Calculated properties

At the HSE level, cubic CaGeF6 (Fm-3m) shows a theoretical electronic band gap of 8.8 eV.

At the HSE level, orthorhombic bromine(I) fluoride (P2_12_12_1) shows a theoretical electronic band gap of 3.4 eV.

At the HSE level, triclinic Er2Au5F21 (P-1) (remark: 4f levels left out) shows a theoretical electronic band gap of 4.0 eV.

According to HSE, monoclinic CuNiSe3 (C2/m) has a theoretical electronic band gap of 0.0 eV.

According to HSE, triclinic AgMnBr5 (P1) has a theoretical electronic band gap of 0.9 eV.

At the r²SCAN level, tetragonal Zr4Ru5In (P4/mmm) shows a theoretical electronic band gap of 0.0 eV.

According to HSE, YFe2In (Pmma) has a theoretical electronic band gap of 0.0 eV.

At the r²SCAN level, tetragonal BaAg6P2 (P4/mmm) shows a theoretical electronic band gap of 0.0 eV.